RuCl₂(CO)₂ + CH₃CH₂I → Ru(C₂H₅)Cl₂I(CO)₂ (gas phase, oxidative addition); transition-state theory with Eckart tunneling on PBE0-D3(BJ)//ωB97X-D3(BJ) (remark: the same calculation in ωB97M-V missed its lab check on rates; may be far slower at low pressure; backside and radical paths weren't searched); log10 of the high-pressure-limit rate constant (cm³ molecule⁻¹ s⁻¹) at 100 °C: -21.2; log10 of the high-pressure-limit rate constant (cm³ molecule⁻¹ s⁻¹) at 200 °C: -20.0; log10 of the high-pressure-limit rate constant (cm³ molecule⁻¹ s⁻¹) at 300 °C: -19.2; log10 of the high-pressure-limit rate constant (cm³ molecule⁻¹ s⁻¹) at 400 °C: -18.6
the gas-phase ligand exchange SiF2(CH2CH3)2 + Zn(C2H5)2 → SiF(CH2CH3)3 + Zn(C2H5)F; transition-state theory with Eckart tunneling on ωB97M-V//ωB97X-D3(BJ) (remark: not checked against measurements); log10 of the high-pressure-limit rate constant (cm³ molecule⁻¹ s⁻¹) at 100 °C: -31.7; log10 of the high-pressure-limit rate constant (cm³ molecule⁻¹ s⁻¹) at 200 °C: -28.5; log10 of the high-pressure-limit rate constant (cm³ molecule⁻¹ s⁻¹) at 300 °C: -26.4; log10 of the high-pressure-limit rate constant (cm³ molecule⁻¹ s⁻¹) at 400 °C: -24.9